DFT results

Formula, Space group, Case, Theory, Result
Nb2WReS8, Pm, -, r2SCAN+rVV10, mean density of states in a window of roughly ±0.4 eV centred on E_F 0.258 states/eV per atom; total energy minus that of the Pmm2 configuration in which 0% of pairs are unlike -106.8 meV/atom
Co2Cu2Ni, P1, -, DFT-r2SCAN, mean density of states in a window of roughly ±0.4 eV centred on E_F 0.731 states/eV per atom; DOS spin polarization near E_F -62.39 %; maximum spin magnetic moment on a single atom 2.015 μB; ΔE vs. C2/m order 1.060 meV/atom
Ba4Au8SnBiAs6, I-42m, -, DFT-PBEsol, mean density of states in a window of roughly ±0.4 eV centred on E_F 0.331 states/eV per atom
Sc9In2GaN3, P-3m1, cell parameters taken from Ti9In2GaN3, WC, mean density of states in a window of roughly ±0.4 eV centred on E_F 0.371 states/eV per atom
ordered Mg3Si0.5Ge1.5, Imma, -, WC, mean density of states in a window of roughly ±0.4 eV centred on E_F 0.298 states/eV per atom
Ru5Pt2Si2Ge2, P3m1, at 20 GPa, DFT (LDA), mean density of states in a window of roughly ±0.4 eV centred on E_F 0.626 states/eV per atom
TaW3S5Se3, Cm, under biaxial strain of -2% in the (100) plane, GFN1-xTB (tight binding), mean density of states in a window of roughly ±0.4 eV centred on E_F 0.421 states/eV per atom
In2BiSe, Cmmm, -, DFT-HSE06, mean density of states in a window of roughly ±0.4 eV centred on E_F 0.290 states/eV per atom